rhombohedral ErTlSe2 (#166)
functional: r²SCAN+rVV10
remark: 4f moments left out
magnetic moment: 0.00 μB per atom

rhombohedral CrAl3O6 (#146)
functional: r²SCAN
bulk modulus: 251 GPa